Calculated properties

* Y2CS (P6_3/mmc): HSE06 formation energy -1.43 eV/atom
* indium(III) selenide (Cm), nonmagnetic calculation: r²SCAN+rVV10 formation energy -0.67 eV/atom; vs experimental value: In2Se3 (phase not stated): formation enthalpy -345.6 kJ/mol, or -0.7164 eV/atom (298 K)